Computed values

r2SCAN gives Br2Cl2CsMgRb (#62) a density ρ of 3.20 g cm⁻³, a ΔE vs. competing phases of 28 meV/atom and an E_coh of 3.28 eV per atom.
r2SCAN predicts that BaO5Ti2 (#5) has a density ρ of 5.09 g cm⁻³, a ΔE vs. competing phases of 5 meV/atom and an E_coh of 6.59 eV per atom. As measured, it has a density of 5.2 g/cm³ (monoclinic, single crystal).
PBE gives Cs3PO4 (P21/m) a density ρ of 4.48 g cm⁻³, a ΔE vs. competing phases of 6 meV/atom and an E_coh of 4.39 eV per atom.
r2SCAN gives B3Be10C2 (#139) a density ρ of 2.18 g cm⁻³, an E_coh of 4.83 eV per atom and a DOS at the Fermi level of 0.16 per eV per atom.
PBE gives BNaO2 (#227) a density ρ of 2.79 g cm⁻³, a ΔE vs. competing phases of 295 meV/atom and an E_coh of 5.36 eV per atom. Experimentally, BNaO2 (hexagonal, R-3c) has a density of 2.464 g/cm³.
r2SCAN+rVV10 gives F3STa (#71) a density ρ of 4.92 g cm⁻³, a ΔE vs. competing phases of 127 meV/atom and an E_coh of 5.50 eV per atom.
r2SCAN+rVV10 gives DyRbS2 (#166) a density ρ of 4.82 g cm⁻³ and a ΔE vs. competing phases of -199 meV/atom.
r2SCAN predicts that IrMnNa2O6 (#14) has a density ρ of 6.35 g cm⁻³, an E_coh of 4.41 eV per atom and a DOS at the Fermi level of 0.11 per eV per atom.
r2SCAN gives Ge4Mn4ThY2 (#139) a density ρ of 7.12 g cm⁻³, an E_coh of 4.53 eV per atom and a DOS at the Fermi level of 0.369 per eV per atom.
r2SCAN+rVV10 gives ThSnI6 (P-31c) a density ρ of 5.15 g cm⁻³, a ΔE vs. competing phases of 1 meV/atom and an E_coh of 3.39 eV per atom.
r2SCAN+D4 gives AgNbSe2 (#194) a density ρ of 6.92 g cm⁻³ and a DOS at the Fermi level of 0.159 per eV per atom.
PBE predicts that AuLaPtSn (#216) has a density ρ of 11.76 g cm⁻³, an E_coh of 4.73 eV per atom and a DOS at the Fermi level of 0.60 per eV per atom.
r2SCAN gives TiTaB4 (P6/mmm) a density ρ of 8.56 g cm⁻³, a ΔE vs. competing phases of 11 meV/atom, an E_coh of 7.16 eV per atom and a DOS at the Fermi level of 0.22 per eV per atom.
PBE predicts that B2 MnZn (#221) has a density ρ of 7.24 g cm⁻³, a ΔE vs. competing phases of 95 meV/atom, an E_coh of 2.43 eV per atom and a DOS at the Fermi level of 0.54 per eV per atom.
r2SCAN+U predicts that AgFeO2 (#119) has a density ρ of 5.08 g cm⁻³. As measured, AgFeO2 (delafossite, R-3m) has a density of 6.39 g/cm³ (single crystal, Berman balance in toluene).
PBE gives theta-NTa (#187) a density ρ of 14.82 g cm⁻³, an E_coh of 7.84 eV per atom and a DOS at the Fermi level of 0.03 per eV per atom. As measured, NTa (hexagonal, P-62m) has a cohesive energy of 7.8 eV per atom (atomization enthalpy at 298 K, thermochemical cycle). As measured, NTa (ε, hexagonal B35) has a density of 14.3 g/cm³.